{"formula": "Ga4TeSe3", "sg": "Cm", "case": "+2.4% uniaxial strain along [010]", "xc": "rev-vdW-DF2", "theoretical smallest direct gap [eV]": 0.302}
{"formula": "Ta7Ge", "sg": "Pm-3, cubic", "case": "on the lattice of V7Ge", "xc": "DFT (PBEsol)", "Poisson's ratio (Hill average)": 0.352, "longitudinal speed of sound in a polycrystal [km/s]": 6.126, "transverse speed of sound in a polycrystal [km/s]": 2.927, "elastic Debye temperature [K]": 416.4}
{"formula": "Cd5SeTe4", "sg": "I-4, tetragonal", "case": "+4.5% shear strain between [110] and [001]", "xc": "PET-MAD-S 1.6+D3(BJ) (machine-learned potential)", "energy relative to the unstrained cell [meV/atom]": 4.073, "shear stress [GPa]": 0.867}
{"formula": "RhCo3Al4", "sg": "P4/mmm", "case": "+1.5% uniaxial strain along [001]", "xc": "SOGGA", "density of states within about 0.2 eV of the Fermi level [states/eV per atom]": 0.516, "energy relative to the unstrained cell [meV/atom]": 1.953, "uniaxial stress, positive in tension [GPa]": 3.476}